bixbyite yttrium oxide, point defect Ti_Y, Y site, CN = 6 (O), d_avg = 2.28 Å, M = 1 μB (q = 0), 2 μB (q = -1) by HSE06 hybrid DFT (remark: such energies were too low in their lab check) → vertical photoionization energy for electron emission from charge state -1 1.69 eV
the gas-phase dissociation Cr(CO)4(NCMe)⁺ → Cr(CO)4 + MeCN⁺, NCMe: acetonitrile by ωB97M-V//ωB97X-D3(BJ) (remark: not checked against measurements; far from the other functionals; the double hybrid and the other functionals disagree; a ground state's spin is unsure) → dissociation energy at 0 K 6.96 eV
interstitial H near the HfO2/Ga-terminated GaAs(001) interface, 2.5 Å into the GaAs from interface 2, the lower cation-terminated (001) face of GaAs against HfO2, bonded to 1 As at charge +1, bonded to 1 Ga at charge -1 by HSE06 hybrid DFT (remark: one site in one model; this method missed its lab check) → effective electron correlation energy, U_eff, of the defect in charge state 0 -0.95 eV
dimerized Si(100) (2×1) with a single H chemisorbed on every dimer atom, one impact of a neutral 5 eV H atom, along the normal, straight-in line passing 1.92 Å from Si (z = −1.2 Å) and 0.14 Å from Si (z = −2.5 Å), z from the top, slab at 0 K by r2SCAN molecular dynamics (remark: one trajectory, not a mean) → final kinetic energy of the remaining atoms after 96 fs 0.43 eV, net potential energy gained by the end of the 96 fs simulation 0.39 eV, time-integrated power lost through damping to the surrounding solid at the end of the 96 fs trajectory 0.01 eV
amorphous ZrO2/amorphous Al2O3 heterostructure, O atom (bonded to 3 Zr at 2.00 to 2.21 Å; 4.8 Å from the defect's centre; 2.4 Å into the amorphous ZrO2 from the interface) at interstitial H (charge -1; 4.0 Å into the amorphous ZrO2 from the interface) in a stack by r2SCAN ΔSCF on HSE06 geometries (remark: atoms' shifts narrowly missed their lab check; one small model of the interface; includes a wider rearrangement of the stack) → ΔBE(O 1s) vs. the interior mean of defect-free amorphous ZrO2 0.06 eV
bare GaN(10-10), band of the antisymmetric C-H stretch of CH3 bonded to N (the highest in wavenumber of 3 such; 2 modes per cell) at the reacting site after the step Hf(NMe2)4 → Hf(NMe2)3* + NMe2*, 1.0 nm² cell by DFT (PBEsol) (remark: not checked against measurements; the product may have lower forms) → IR intensity per cell from the dynamic dipole normal to the surface 0.3 km/mol
3R-molybdenum disulfide, point defect Ca_Mo by HSE06 hybrid DFT → trap level E_t − E_v (0/1-) 0.04 eV, trap depth E_c − E_t (0/1-) 1.25 eV, trap level E_t − E_v (1-/2-) 0.64 eV, trap depth E_c − E_t (1-/2-) 0.65 eV
reaction NO* → N* + O* on Si/Ti-terminated C54-TiSi2(131) (axes a < b < c) by harmonic transition-state theory on r2SCAN+rVV10//rev-vdW-DF2 (remark: the same calculation in rev-vdW-DF2 missed its lab check on barriers) → lg(k_fwd/s⁻¹) at 200 °C 8.4, lg(k_fwd/s⁻¹) at 300 °C 9.2, lg(k_fwd/s⁻¹) at 400 °C 9.8, lg(k_rev/s⁻¹) at 300 °C, site-normalised, unit coverages -20.5
reaction Al(N(CH3)2)I* → AlI* + N(CH3)2* on Al/Cu-terminated η2-CuAl(001) (axes b < c < a) by RPBE//rev-vdW-DF2 (remark: this method puts whole depositions too far uphill) → ΔE_rxn (species adsorbed separately) 0.52 eV
amorphous indium-zinc oxide (5:1 In:Zn), O atom (bonded to 3 In and 1 Zn; 2.56 Å from the defect) at an O vacancy holding two H (charge 0; as two H on metals; the missing O was bonded to 3 In; nearest metals In at 2.0 Å, In at 2.1 Å, In at 2.2 Å, In at 3.3 Å and Zn at 3.3 Å) by r2SCAN meta-GGA (remark: not checked against measurements; a learned potential made the glass; with the core hole its sign may differ) → ΔE_B(O 1s, initial state) with respect to the pristine-film O average 0.56 eV, initial-state oxygen 1s core-electron binding energy minus that of the same atom without the defect 0.28 eV
rutile tin dioxide (space group P42/mnm, #136), point defect S_O, charge +1, spin 1/2, about C2v symmetry, nucleus: Sn with 5 O at 1.96 to 2.10 Å and 1 S at 2.40 Å, 2.4 Å from the atom with the most spin, mean of 2 alike by r2SCAN on HSE06 geometries (remark: this charge is never the stable one) → local spin population from Voronoi analysis -0.006 electrons
Mg substituting for Al at the coincidence interface of Al-terminated θ-CuAl2(001) with two sheets of graphene, one solute atom per 1.08 nm², matched at 3:20 surface cells, rotated by 15°, graphene strained by 3.5% and -0.4% by RPBE+D4 (remark: not checked against measurements; an idealized interface, with no sites tried inside the graphene; its dispersion energy is unsure; its electronic state is unsure) → lowest segregation energy, referenced to a substitutional site in bulk CuAl2 (negative values favour segregation) -0.99 eV
the reaction MoBr4(g) + 4 SiH3Cl(g) → MoSi2(s) + SiBr4(g) + SiCl4(g) + 6 H2(g) by r2SCAN+rVV10//rev-vdW-DF2 (remark: this method missed its lab check, putting depositions too far uphill) → E_elec(products) − E_elec(reactants) -3.91 eV, Δ_rG at 200 °C, p_i = 1 bar for every gas -5.00 eV, Δ_rG at 300 °C, p_i = 1 bar for every gas -5.19 eV, Δ_rG at 400 °C, p_i = 1 bar for every gas -5.39 eV
sinoite (disilicon dinitride oxide), B_Si–P_Si complex, global-minimum configuration found for each charge state by HSE06 hybrid DFT (remark: the pair may not be bound; not checked against measurements) → Ω_rel for q = -2 with E_F at the valence-band maximum 0.0 Å^3, relaxation volume (charge state -2, electron reservoir at the CBM) -18.6 Å^3, strain derivative of the defect formation energy, dE_f/dε, for biaxial tension in the (001) plane, q = -2, E_F at the VBM -39 meV/%, strain derivative of the defect formation energy under uniaxial tension along [100], charge state -2, Fermi level at the VBM 2 meV/%
the transition state in the aqueous cleavage of the Al-N bond of Al(OH)2(H2O)-NHAl(OH)2(H2O) (a cluster model of AlN) by water (helped by NH3), 3 further explicit waters, etchant at 1 mol/L, hydrolysis; at this point: Al-N breaks by ωB97M-V/SMD//B3LYP-D4 → Wiberg index of the scissile Al–N bond to the leaving group 0.13, IAO net charge q(Al) of the central atom 1.49 e, IAO partial charge of the leaving nitrogen atom -1.07 e
amorphous InGaZnO_x (In/Ga/Zn molar ratio 5/1/3), O atom (bonded to 2 In and 2 Zn; 3.35 Å from the defect) at an O vacancy holding one H (charge -1; as H on metal; the missing O was bonded to 2 In and 2 Zn; nearest metals In at 1.7 Å, In at 2.0 Å, Zn at 2.3 Å, Zn at 2.9 Å and Ga at 3.6 Å) by r2SCAN meta-GGA (remark: not checked against measurements; a learned potential made the glass; it may ionize in a larger cell; metals trap two of the electrons, and in HSE06 such forms are almost never as stable as charge +1; without the cell's charged background, about 0.2 eV higher per unit of positive charge; with the core hole its sign may differ) → ΔE_B(O 1s, initial state) with respect to the pristine-film O average 0.14 eV, initial-state oxygen 1s core-electron binding energy minus that of the same atom without the defect -0.06 eV